r²SCAN run on orthorhombic Sc₂Ir₅B₄ (Fmmm) finished: unit-cell parameter a = 5.410 angstrom, unit-cell edge length b = 9.437 angstrom, unit-cell edge length c = 11.31 angstrom